Computed values

Within HSE, WSn₂PtS₈ (P2/m) (remark: doubtful: it includes the strain energy of another functional's geometry) is found to have a formation energy per atom of -0.33 eV/atom.